* amorphous-phase InGaZnO4, Zn atom (neighbours O at 1.91, 1.94 and 1.98 Å; H at 1.71 Å; nearest metal Zn at 2.87 Å; 1.71 Å from the defect) at interstitial H (charge -1; as H on metal; nearest metals Zn at 1.7 Å, In at 1.9 Å, Zn at 2.7 Å, In at 2.9 Å and Ga at 3.3 Å): r2SCAN ΔSCF (remark: not checked against measurements; a learned potential made the glass; usually not the lowest form at this charge; includes a lasting rearrangement of the glass; without the cell's charged background, about 0.2 eV higher per unit of positive charge) zinc 2p core-level binding energy minus its mean value in the film without defects 0.15 eV